Simulation summary

When orthorhombic tridymite (O2Si) [#20] (+0.5% uniaxial strain along [100]) is calculated with MACE-MPA-0 (machine-learned potential), the energy relative to the unstrained structure is 0.080 meV atom⁻¹ and the uniaxial tensile stress (negative in compression) is 0.320 GPa. When GeSb4Se8Sn [#8] is calculated with RPBE, the computed electronic band gap is 0.0 eV. We ran GGA-PBEsol on ordered Sn0.125Ge0.875 [#146] (+3.6% biaxial strain in the (0001) plane) and found that its N(E) within ~0.2 eV of EF is 0.346 states/eV per atom. We ran DFT-LDA on PdPt2Ni [Pmmm] (-3.6% uniaxial strain along [010]) and found that its net magnetic moment μ is 0.0 μB per atom. When InGa3Al2N6 [P-4m2] (+3% biaxial strain in the (001) plane) is calculated with GGA-PBE, the lowest optical phonon frequency at Γ (imaginary shown as negative) is 96.42 1/cm and the average ε∞ is 6.199. We ran GGA-PBEsol on matlockite-type BaFCl [P4/nmm] (remark: without LO-TO splitting) and found that its highest optical phonon frequency at Γ is 284 1/cm. When Cs2I6InLi [#123] (at 1 GPa) is calculated with GGA-PBEsol, the volume change is -5.659 %. When ordered Zr1.5Ti0.5N [#6] is calculated with GGA-PBEsol, the N(E) within ~0.4 eV of EF is 0.540 states/eV per atom. When Ba3F2In2O5 [#139] is calculated with GGA-PBEsol, the Hill-averaged shear modulus GH is 36.98 GPa, the VRH Young's modulus is 98.36 GPa, the elastic modulus C11 is 155.8 GPa, the elastic modulus C12 is 88.87 GPa and the elastic modulus C13 is 64.81 GPa. We ran Stillinger-Weber (force field) on CdHgZn2S4 [P3m1] (+3% biaxial strain in the (0001) plane) and found that its energy relative to the unstrained structure is 17.33 meV atom⁻¹ and its direction-averaged in-plane stress σip (positive for tension) is 3.915 GPa. We ran PET-OMAD-S (machine-learned potential) on BiCa4Li2Pb [#166] (remark: without LO-TO splitting) and found that its highest optical phonon frequency at Γ is 249 1/cm. When TaTiS2Se2 [C2/m] (-1.5% biaxial strain in the (100) plane) is calculated with PBE+D3(BJ), the unit-cell parameter a is 13.13 angstrom, the b-axis lattice constant is 3.349 angstrom, the length of lattice vector c is 5.807 angstrom, the ρ is 6.495 g/cm^3, the average nearest-neighbour interatomic distance is 2.464 angstrom and the shortest Ta–X distance (X in the first shell) is 2.452 angstrom. When MoIrO6 [P4/mmm] is calculated with GGA-PBE, the DOS at the Fermi level is 0.365 states/eV per atom. When beta-As2Mg3 [#164] (+1% biaxial strain in the (10-10) plane) is calculated with GGA-PBEsol, the lowest optical phonon frequency at Γ (imaginary shown as negative) is 106.8 1/cm. When Ir2MgSn [#225] is calculated with LAK, the N(E) within ~0.2 eV of EF is 0.379 states/eV per atom and the mean carrier speed at the Fermi energy is 3.660 10⁵ m/s. When Cd4O4SbY [#123] (at 2.5 GPa) is calculated with GGA-PBE, the mean atomic volume is 18 A^3/atom. When F2OSn2 [#12] (-0.75% uniaxial strain along [001]) is calculated with DFT-LDA, the direction-averaged hole mass mh (harmonic mean) is 0.774 m0. We ran HSE on berlinite AlO4P and found that its computed electronic band gap is 7.4 eV. Experiment gives AlO4P (phase not stated) an optical gap of 8.1 eV. When CaCdZn10 [#191] is calculated with MACE-MPA-0 (machine-learned potential), the mean atomic volume is 17 A^3/atom. We ran GGA-PBE on a two-dimensional (2D) nanosheet of Bi2Se2Te (-1% biaxial strain in its plane) and found that its valence band maximum below the vacuum level is 5.9 eV. When HfO6SnZn2 [#146] (at 4 GPa) is calculated with GGA-PBEsol (remark: doubtful), the direction-averaged hole mass mh (harmonic mean) is 4.104 m0. We ran revPBE on a two-dimensional (2D) nanosheet of GeSe8SiSn2 and found that its computed electronic band gap is 0.2 eV. When CsKS [F-43m] is calculated with DFT-LDA, the Hill-averaged shear modulus GH is 5.64 GPa, the VRH Young's modulus is 15.48 GPa, the elastic modulus C11 is 32.47 GPa, the elastic modulus C12 is 14.03 GPa and the elastic modulus C44 is 4.02 GPa. When pyrite-type CdS2 [#205] is calculated with optB88-vdW, the computed electronic band gap is 1.1 eV.